Computed values

Formula & Case & Functional & Remark & Reaction energy to the separated products [eV] & Surface reaction energy excluding product desorption [eV] & Desorption energy E_des (gaseous product) [eV] \\
\hline
otherwise Cl-terminated Si(001)-(2×1) & reaction H* + H* → H2(g) (recombinative desorption) at the two atoms of one dimer (Si-H and Si-H), surface supercell of 2.36 nm² & HSE06-D3(BJ)//r2SCAN+rVV10 with a CCSD(T) cluster correction & not checked against measurements & 2.25 & 2.17 & 0.08 \\